First-principles data

1. Ag5Al, (10-10) film, about 9 Å thick ({11-20} on the underlying hexagonal axes): vdW-DF-C09 electron work function 4.26 eV
2. Zr2PdH2 (zirconium palladium hydride), film, in (100) orientation,, about 8 Å thick, with F for the outermost H: PBEsol electron work function 3.69 eV